First-principles data

C4H12Br4CuN2 in No. 15, at a pressure of 6 GPa | HISS | magnetic moment per atom 0.04 Bohr magnetons per atom
BaLaFeSnO6 in Pc, spins ferromagnetic | TASK | magnetic moment per atom 0.50 Bohr magnetons per atom
Pb2CdV6O18 in R3m | PBE+U | magnetic moment per atom 0.00 Bohr magnetons per atom
TiTaFeIr in No. 216 | r2SCAN+rVV10 | magnetic moment per atom 0.41 Bohr magnetons per atom
ErPdAs in No. 216 | r2SCAN | magnetic moment per atom 0.98 Bohr magnetons per atom
Co2AlInO8 in No. 2 | r2SCAN | magnetic moment per atom 0.33 Bohr magnetons per atom
Mn2CoS2O4 in No. 8, uniaxial [010] strain of -0.8% | HISS (remark: doubtful: the k-mesh, or the interpolation on it, may be too coarse) | magnetic moment per atom 0.70 Bohr magnetons per atom
CrCo4Ga3 in P4/mmm, at 16 GPa | HISS | magnetic moment per atom 0.71 Bohr magnetons per atom; vs measured: CoCr0.25Ga0.75 (alloy) at ambient pressure: saturation moment per atom = 0.35 μB (0 K, quenched, bulk magnetic measurements)